[rev-vdW-DF2] α-cristobalite SiO₂(101) surface with 4.9 single silanol groups per nm², band of the rock of CH3 bonded to Ga (the higher in wavenumber of 2 such; 2 modes per cell) at the reacting site after the step Hf-O-H* + GaMe3 → Hf-O-GaMe2* + CH4 (earlier: HfCl4 binds at O-H and loses Cl as HCl, then H2O replaces the grafted group's Cl with OH, releasing HCl (three times)), 1.6 nm² per periodic cell (remark: such values missed their lab check in r2SCAN+rVV10; the product may have lower forms): harmonic wavenumber (intensity-weighted mean) = 746 cm-1